First-principles data

formula; system; method; remark; ¹⁸³W isotropic hyperfine coupling constant [MHz]
zincblende GaAs; tungsten atom occupying a gallium lattice site, charge +1, spin 1, about Td symmetry, nucleus: W with 4 As at 2.46 Å, part of the defect and with the most spin; DD-PBE0 on HSE06 geometries; "transition-metal guests' couplings missed their lab check; much of the isotropic part may be the PAW potential's error; the PAW potential made test molecules' isotropic parts too large; the orbital term is left out, and may be large; the isotropic part lacks core polarization"; -55.0